Q: What does RPBE//rev-vdW-DF2 give for the reaction CH3CH2CH2CH* → CH3CH2CH2C* + H* on Pt(111)?
A: The activation energy (E_a) relative to the adsorbed reactant state is 0.28 eV.

Q: What does HSE06 on r2SCAN geometries give for an O atom (bonded to 3 Ga; to 4 Ga without the defect; 2.71 Å from the defect) at an O vacancy holding two H (charge 0; as two H on metals; the missing O was bonded to 2 Ga and 1 Zn; nearest metals Ga at 2.0 Å, Zn at 2.0 Å, Ga at 2.3 Å, Ga at 3.2 Å and Ga at 3.2 Å) in amorphous Ga-Zn-O with Ga:Zn = 2:1 (remark: such values missed their lab check; a learned potential made the glass)?
A: The nuclear quadrupole coupling constant C_Q of ¹⁷O is 4.17 MHz.

Task: estimate the ωB97X-D3(BJ) result for the product complex of the gas-phase ligand exchange Rh(hfac)(CO)2 + Al(CH3)2Cl → RhCl(CO)2 + Al(hfac)(CH3)2 (singlet; hfac: hexafluoroacetylacetonate).
Answer: r(Al–O) for the bond made in the reaction 1.88 angstrom and Mayer bond order of the new Al–O bond made by the reaction 1.29

Q: What does harmonic transition-state theory on rev-vdW-DF2 give for cyclo[CCCHCH(O)CH]* → CHCCCHCHO* on Ir(100) (remark: this method missed its lab check on barriers)?
A: The log10(k_f/s⁻¹) at 200 °C is 3.2, the log10(k_f/s⁻¹) at 300 °C is 5.1, the log10(k_f/s⁻¹) at 400 °C is 6.4 and the log10(k_rev/s⁻¹) at 300 °C is 0.3.

Q: What does transition-state theory with Eckart tunneling on ωB97M-V//ωB97X-D3(BJ) give for the gas-phase formation of Nb(CH₃O)₂Cl₃ and HCl from Nb(CH₃O)Cl₄ and CH₃OH by protonolysis (remark: this method missed its lab check on rates; overstated, as the saddle lies below the reactants)?
A: The log₁₀ of the second-order rate constant (cm³ molecule⁻¹ s⁻¹) in the infinite-pressure limit at 100 °C is -13.8, the log₁₀ of the second-order rate constant (cm³ molecule⁻¹ s⁻¹) in the infinite-pressure limit at 200 °C is -14.0, the log₁₀ of the second-order rate constant (cm³ molecule⁻¹ s⁻¹) in the infinite-pressure limit at 300 °C is -14.0 and the log₁₀ of the second-order rate constant (cm³ molecule⁻¹ s⁻¹) in the infinite-pressure limit at 400 °C is -14.1.

Q: What does HSE give for a Si atom (bonded to 4 O at 1.58 to 1.69 Å; 2.7 Å from the defect's centre; 1.0 Å into the amorphous SiO2 from the interface) at an O vacancy with added H (charge +1; 0.4 Å into the orthorhombic Hf0.5Zr0.5O2 from the interface) in a stack of Hf₀.₅Zr₀.₅O₂ (orthorhombic, (100) orientation) on SiO₂ (amorphous) (remark: one small model of the interface; the alloy is an ordered stand-in; includes a wider rearrangement of the stack)?
A: The silicon partial atomic charge (IAO scheme, ground state) is 1.77 e.

Task: estimate the LAK on r2SCAN geometries result for a Ga atom (bonded to 4 O; 2.56 Å from the defect) at interstitial H (charge -1; as a hydroxyl; nearest metals Ga at 2.3 Å, Ga at 2.6 Å, In at 2.6 Å, Ga at 2.6 Å and In at 2.7 Å) in amorphous In-Ga-O with In:Ga = 1:1 (remark: such values missed their lab check; a learned potential made the glass; metals trap two of the electrons, and in HSE06 such forms are almost never as stable as charge +1; includes a lasting rearrangement of the glass).
Answer: gallium-71 quadrupolar coupling C_Q 19.9 MHz

Q: What does PBEsol on HSE06 geometries give for scandium substituting for magnesium neighboring scandium substituting for magnesium in magnesia (MgO) (space group Fm3̄m) (charge +1, spin 1/2, about D2h symmetry, nucleus: Sc with 6 O at 2.11 to 2.17 Å, part of the defect and with the most spin, mean of 2 alike)?
A: The atomic spin population (Voronoi partitioning) is 0.382 electrons.

Q: What does HSE06 ΔSCF on r2SCAN+rVV10 geometries give for a Si atom (in a molecule with no bond to the surface; bonded to H and 3 N) of intact adsorbed SiH(NMe2)3 on β-Si₃N₄ (0001) facet functionalized with NH₂ at 6.0/nm² and NH at 6.0/nm² (surface coverage 0.67 nm⁻²) (remark: not checked against measurements)?
A: The ΔBE(Si 2p3/2) relative to Si bonded to H and 3 N in gas-phase SiH(NMe2)3 is -0.44 eV.

Task: estimate the DD-PBE0 + transition-state theory with r2SCAN prefactors result for interstitial H in amorphous In-Ga-Zn oxide (In:Ga:Zn = 1:2:1) (171-atom sample no. 6) (remark: a learned potential made the glass; the activation energy is too high, to judge by measurements).
Answer: defect diffusivity at 100 °C in charge state +1, as log10(D in cm²/s) -14.2, defect diffusivity at 200 °C in charge state +1, as log10(D in cm²/s) -11.7, defect diffusivity at 300 °C in charge state +1, as log10(D in cm²/s) -10.2 and defect diffusivity at 400 °C in charge state +1, as log10(D in cm²/s) -9.1

Task: estimate the PBE0-D4//rev-vdW-DF2 result for solid Fe(C14H16) (C14H16 has SMILES CC(CCc1ccc[cH-]1)c1ccc[cH-]1) (P21/c molecular crystal with 4 formula units in the primitive unit cell) (remark: the same calculation in rev-vdW-DF2 missed its lab check on differences between like compounds; melting and decomposition are ignored; this method overstates metal-organics' vapor pressures, on average over tenfold).
Answer: log10 of the vapor pressure in Pa at 25 °C 1.3, log10 of the vapor pressure in Pa at 75 °C 3.4, log10 of the vapor pressure in Pa at 125 °C 4.9 and sublimation point at 1 Torr 316 K

Q: What does HSE06 ΔSCF on r2SCAN+rVV10 geometries give for a C atom (in C5HF6O2; bonded to O and 2 C; one of 2 alike) of reacted hexafluoroacetylacetone (enol) (split into C5HF6O2 (on In) and H (on O)) on fluorinated bixbyite In2O3(111), with 3.4 bridging F per nm² (coverage 0.56 per nm²) (remark: its lab check passed, but had no case like this; other products may be lower; less sure, as electrons probably drifted into a level that the hole pulls down)?
A: The binding energy E_b of the carbon 1s level with respect to the vacuum level of the surface without adsorbates (calibrated to one measured line) is 293.32 eV.